Computed values

Task: estimate the r²SCAN+rVV10 result for In2Ga2Te3Se3 (Cm) (remark: doubtful: it includes the strain energy of another functional's geometry).
Answer: energy relative to the composition-weighted average of InGaSe₃ and InGaTe₃ in their Cmc21 forms 28.48 meV per atom